Simulation summary

| Formula | Space group | Case | Theory | Computed energy band gap [eV] |
|---|---|---|---|---|
| trigonal AlGaN₂ | P3m1, No. 156 | (11-20) surface plane, 9.4 Å thick layer | GGA-PBEsol | 2.4 |